Within r2SCAN+rVV10, ZrO2 (polar orthorhombic Pca2₁) doped with Zn on 3.12% of the cation sublattice and charge-balanced by vacancies on 1.56% of O sites ((111) film, 0% biaxial strain, Zr31ZnO63 SQS cell, homogeneous polarization switching with polar and spacer layers interchanged) (remark: this method missed its lab check; real films switch at far lower fields) is found to have an intrinsic Ec from the steepest slope of the path (forward) of 8.8 MV/cm and a backward intrinsic coercive field (maximum-slope estimate from the switching path) of 6.6 MV/cm.